formula; case; functional; remark; result
amorphous InGaZnO_x (In/Ga/Zn molar ratio 1/2/1); "O atom (bonded to 1 In, 1 Ga and 1 Zn; 2.58 Å from the defect) at interstitial H (charge -1; as H on metal; nearest metals Ga at 1.5 Å, Ga at 2.7 Å, In at 2.8 Å, Ga at 3.0 Å and Ga at 3.0 Å)"; LAK on r2SCAN geometries; "such values missed their lab check; a learned potential made the glass; usually not the lowest form at this charge; includes a lasting rearrangement of the glass"; electric quadrupole coupling constant C_Q of the O-17 nucleus 5.31 MHz
low-density a-InGaZnO₄ (ρ = 4.75 g/cm³); O atom (bonded to 2 In and 1 Ga at 1.89 to 2.09 Å), pristine structure from quench run 6; r2SCAN with semicore states; "such values missed their lab check; a learned potential made the glass"; electric quadrupole coupling constant C_Q of the O-17 nucleus 4.03 MHz
amorphous oxide of In and Zn in the atomic ratio 1:1; "O atom (bonded to 3 In and 1 Zn; 3.34 Å from the defect) at an O vacancy (charge +2; the missing O was bonded to 2 In and 2 Zn; nearest metals Zn at 2.3 Å, In at 2.5 Å, In at 2.7 Å, Zn at 3.1 Å and Zn at 3.2 Å)"; LAK on r2SCAN geometries; "such values missed their lab check; a learned potential made the glass"; electric quadrupole coupling constant C_Q of the O-17 nucleus 2.48 MHz
amorphous oxide of In and Ga in the atomic ratio 1:1; "O atom (bonded to 3 Ga; 2.61 Å from the defect) at an O vacancy holding two H (charge +2; as one H on metal and a hydroxyl; the missing O was bonded to 1 In and 2 Ga; nearest metals In at 2.0 Å, Ga at 2.2 Å, Ga at 2.2 Å, Ga at 3.2 Å and In at 3.3 Å)"; r²SCAN; "such values missed their lab check; a learned potential made the glass; the structure isn't a minimum in HSE06"; "electric quadrupole coupling constant C_Q of the O-17 nucleus 5.74 MHz; asymmetry η_Q of the quadrupole coupling tensor 0.40"
amorphous In-Ga-Zn oxide (In:Ga:Zn = 2:2:1); O atom (bonded to 2 In, 1 Ga and 1 Zn at 1.93 to 2.15 Å), defect-free, quenched sample 3; LAK on r2SCAN geometries; "such values missed their lab check; a learned potential made the glass"; electric quadrupole coupling constant C_Q of the O-17 nucleus 2.52 MHz
amorphous InGaZnO_x (In/Ga/Zn molar ratio 1/1/2); "O atom (bonded to 1 Ga and 3 Zn; 3.87 Å from the defect) at interstitial H (charge +1; as a hydroxyl; nearest metals Ga at 2.4 Å, Zn at 2.5 Å, Zn at 2.6 Å, Zn at 2.8 Å and Ga at 2.9 Å)"; r²SCAN; "such values missed their lab check; a learned potential made the glass"; "electric quadrupole coupling constant C_Q of the O-17 nucleus -3.10 MHz; asymmetry η_Q of the quadrupole coupling tensor 0.35"
amorphous In2O3; "O atom (of a hydroxyl; neighbours In at 2.10 Å (which has 4 O), In at 2.13 Å (5 O); H at 0.983 Å; 0.98 Å from the defect) at interstitial H (charge +1; as a hydroxyl; nearest metals In at 2.7 Å, In at 2.8 Å, In at 3.1 Å, In at 3.2 Å and In at 3.2 Å)"; HSE06 on r2SCAN geometries; "such values missed their lab check; a learned potential made the glass; includes a lasting rearrangement of the glass; the sign means little, as η is near 1"; "electric quadrupole coupling constant C_Q of the O-17 nucleus 6.74 MHz; asymmetry η_Q of the quadrupole coupling tensor 0.86"
amorphous In-Ga-Zn oxide (In:Ga:Zn = 4:2:3); "O atom (bonded to 1 In and 3 Zn; 3.99 Å from the defect) at interstitial H (charge +1; as a hydroxyl; nearest metals Ga at 2.3 Å, Zn at 2.4 Å, Ga at 2.8 Å, In at 3.1 Å and Zn at 3.2 Å)"; HSE06 on r2SCAN geometries; "such values missed their lab check; a learned potential made the glass"; electric quadrupole coupling constant C_Q of the O-17 nucleus -1.27 MHz
amorphous InGaZnO_x (In/Ga/Zn molar ratio 1/1/4); "O atom (bonded to 2 In, 1 Ga and 1 Zn; 2.97 Å from the defect) at an O vacancy (charge +2; the missing O was bonded to 1 In and 3 Zn; nearest metals Zn at 2.0 Å, Zn at 2.3 Å, In at 2.4 Å, Zn at 2.6 Å and Zn at 3.3 Å)"; r²SCAN; "such values missed their lab check; a learned potential made the glass"; "electric quadrupole coupling constant C_Q of the O-17 nucleus 2.46 MHz; asymmetry η_Q of the quadrupole coupling tensor 0.82"
amorphous InGaZnO_x (In/Ga/Zn molar ratio 1/3/2); "O atom (bonded to 3 Ga; 2.62 Å from the defect) at interstitial H (charge -1; as H on metal; nearest metals Ga at 1.6 Å, Ga at 2.5 Å, Zn at 2.8 Å, Zn at 2.9 Å and Zn at 3.4 Å)"; r²SCAN; "such values missed their lab check; a learned potential made the glass; usually not the lowest form at this charge; includes a lasting rearrangement of the glass"; "electric quadrupole coupling constant C_Q of the O-17 nucleus 6.47 MHz; asymmetry η_Q of the quadrupole coupling tensor 0.06"
amorphous In-Zn oxide (In:Zn = 1:2); "O atom (bonded to 2 In and 1 Zn; 2.95 Å from the defect) at an O vacancy holding one H (charge +1; as H on metal; the missing O was bonded to 3 In and 1 Zn; nearest metals Zn at 2.1 Å, In at 2.1 Å, In at 2.6 Å, In at 3.1 Å and In at 3.2 Å)"; LAK on r2SCAN geometries; "such values missed their lab check; a learned potential made the glass"; electric quadrupole coupling constant C_Q of the O-17 nucleus -3.19 MHz
amorphous In-Ga-Zn oxide (In:Ga:Zn = 3:1:1); O atom (bonded to 3 In and 1 Zn at 1.99 to 2.24 Å), defect-free, quenched sample 1; LAK on r2SCAN geometries; "such values missed their lab check; a learned potential made the glass"; electric quadrupole coupling constant C_Q of the O-17 nucleus 2.46 MHz
amorphous In-Ga-Zn oxide (In:Ga:Zn = 2:1:1); "O atom (bonded to 1 In, 1 Ga and 1 Zn; 3.30 Å from the defect) at interstitial H (charge -1; as a hydroxyl; nearest metals Ga at 2.4 Å, In at 2.7 Å, In at 2.9 Å, Zn at 2.9 Å and In at 3.1 Å)"; HSE06 on r2SCAN geometries; "such values missed their lab check; a learned potential made the glass; the structure isn't a minimum in HSE06; it may ionize in a larger cell; metals trap two of the electrons, and in HSE06 such forms are almost never as stable as charge +1; includes a lasting rearrangement of the glass"; electric quadrupole coupling constant C_Q of the O-17 nucleus 3.18 MHz
amorphous InGaZnO_x (In/Ga/Zn molar ratio 5/1/3); O atom (bonded to 2 In, 1 Ga and 1 Zn at 1.93 to 2.37 Å), pristine structure from quench run 4; HSE06 on r2SCAN geometries; "such values missed their lab check; a learned potential made the glass"; electric quadrupole coupling constant C_Q of the O-17 nucleus -2.11 MHz
amorphous Ga2O3; "O atom (bonded to 3 Ga; 2.43 Å from the defect) at an O vacancy (charge +2; the missing O was bonded to 4 Ga; nearest metals Ga at 1.9 Å, Ga at 2.1 Å, Ga at 2.4 Å, Ga at 2.6 Å and Ga at 3.1 Å)"; LAK on r2SCAN geometries; "such values missed their lab check; a learned potential made the glass"; electric quadrupole coupling constant C_Q of the O-17 nucleus 5.99 MHz
amorphous InGaZnO_x (In/Ga/Zn molar ratio 4/1/1); "O atom (bonded to 4 In; to 3 In without the defect; 3.63 Å from the defect) at interstitial H (charge -1; as a hydroxyl; nearest metals In at 2.4 Å, Zn at 2.6 Å, In at 2.8 Å, In at 2.8 Å and In at 3.1 Å)"; LAK on r2SCAN geometries; "such values missed their lab check; a learned potential made the glass; metals trap two of the electrons, and in HSE06 such forms are almost never as stable as charge +1; includes a lasting rearrangement of the glass"; electric quadrupole coupling constant C_Q of the O-17 nucleus 1.48 MHz
amorphous InGaZnO_x (In/Ga/Zn molar ratio 5/1/6); "O atom (of a hydroxyl; neighbours In at 2.23 Å (which has 6 O), Zn at 2.29 Å (4 O), In at 2.34 Å (6 O); H at 0.981 Å; 0.98 Å from the defect) at interstitial H (charge -1; as a hydroxyl; nearest metals In at 2.6 Å, In at 2.7 Å, In at 2.7 Å, Zn at 2.8 Å and Ga at 2.9 Å)"; HSE06 on r2SCAN geometries; "such values missed their lab check; a learned potential made the glass; metals trap two of the electrons, and in HSE06 such forms are almost never as stable as charge +1; includes a lasting rearrangement of the glass"; "electric quadrupole coupling constant C_Q of the O-17 nucleus -4.67 MHz; asymmetry η_Q of the quadrupole coupling tensor 0.35"
amorphous InGaZnO_x (In/Ga/Zn molar ratio 1/3/6); O atom (bonded to 2 Ga and 2 Zn at 1.88 to 2.10 Å), pristine structure from quench run 2; LAK on r2SCAN geometries; "such values missed their lab check; a learned potential made the glass"; electric quadrupole coupling constant C_Q of the O-17 nucleus 2.76 MHz
amorphous In-Ga-Zn oxide (In:Ga:Zn = 3:1:2); "O atom (bonded to 2 In and 1 Ga; 3.32 Å from the defect) at interstitial H (charge +1; as a hydroxyl; nearest metals Zn at 2.4 Å, In at 2.5 Å, Ga at 2.6 Å, Ga at 2.9 Å and In at 2.9 Å)"; r²SCAN; "such values missed their lab check; a learned potential made the glass; includes a lasting rearrangement of the glass"; "electric quadrupole coupling constant C_Q of the O-17 nucleus 4.81 MHz; asymmetry η_Q of the quadrupole coupling tensor 0.57"
amorphous InGaZnO_x (In/Ga/Zn molar ratio 1/4/1); "O atom (bonded to 4 Ga; 3.18 Å from the defect) at an O vacancy holding one H (charge +1; as H on metal; the missing O was bonded to 3 Ga; nearest metals Ga at 1.8 Å, Ga at 2.0 Å, Ga at 2.2 Å, Ga at 3.1 Å and Zn at 3.1 Å)"; r²SCAN; "such values missed their lab check; a learned potential made the glass"; "electric quadrupole coupling constant C_Q of the O-17 nucleus -3.04 MHz; asymmetry η_Q of the quadrupole coupling tensor 0.06"
amorphous oxide of Ga and Zn in the atomic ratio 1:1; "O atom (of a hydroxyl; neighbours Zn at 2.05 Å (which has 4 O), Zn at 2.05 Å (4 O), Ga at 2.19 Å (5 O); H at 0.977 Å; 0.98 Å from the defect) at interstitial H (charge +1; as a hydroxyl; nearest metals Zn at 2.4 Å, Zn at 2.4 Å, Zn at 2.5 Å, Ga at 2.6 Å and Ga at 2.7 Å)"; HSE06 on r2SCAN geometries; "such values missed their lab check; a learned potential made the glass; includes a lasting rearrangement of the glass"; "electric quadrupole coupling constant C_Q of the O-17 nucleus -5.32 MHz; asymmetry η_Q of the quadrupole coupling tensor 0.49"
amorphous oxide of In and Ga in the atomic ratio 3:1; "O atom (bonded to 4 In; 3.00 Å from the defect) at an O vacancy holding one H (charge +1; as H on metal; the missing O was bonded to 3 In and 1 Ga; nearest metals In at 2.1 Å, In at 2.4 Å, In at 2.5 Å, Ga at 3.2 Å and Ga at 3.4 Å)"; LAK on r2SCAN geometries; "such values missed their lab check; a learned potential made the glass; includes a lasting rearrangement of the glass"; electric quadrupole coupling constant C_Q of the O-17 nucleus -2.73 MHz
amorphous oxide of Ga and Zn in the atomic ratio 1:2; "O atom (bonded to 1 Ga and 3 Zn; 2.78 Å from the defect) at interstitial H (charge -1; as a hydroxyl; nearest metals Zn at 2.4 Å, Ga at 2.4 Å, Zn at 2.4 Å, Zn at 2.7 Å and Zn at 2.7 Å)"; LAK on r2SCAN geometries; "such values missed their lab check; a learned potential made the glass; metals trap two of the electrons, and in HSE06 such forms are almost never as stable as charge +1"; electric quadrupole coupling constant C_Q of the O-17 nucleus 3.19 MHz